Calculated properties

With PBEsol, we obtain for rhombohedral Sc4Rh2CuZn (R-3m) a density of states within about 0.4 eV of the Fermi level of 0.644 states/eV per atom.